Simulation summary

Compound  Space group  Theory  Formation energy [eV/atom]
cubic InPtMg  F$\bar{4}$3m  MS2  -0.55